## ordered NbS0.75Se1.25 (space group #156)
r2SCAN+rVV10 results
density of states within about 0.4 eV of the Fermi level: 0.703 states/eV per atom

## ZrTe (space group #187)
DFT-PBEsol results
density of states within about 0.4 eV of the Fermi level: 0.258 states/eV per atom